Simulation summary

Within rev-vdW-DF2, solid La(C9H15O2)3(phen) (C9H15O2 has SMILES CC(C)C(=O)C=C([O-])C(C)C) (molecular solid, P21/c, 4 f.u. per primitive cell, assumed isostructural with the dysprosium analogue) is found to have a mean r(La–O) of 2.453 Å, a mean r(La–N) of 2.728 Å, a shortest intermolecular H···H distance of 2.13 Å, a shortest intermolecular C···C distance of 3.27 Å and a closest approach of carbon and hydrogen atoms in different molecules of 2.73 Å.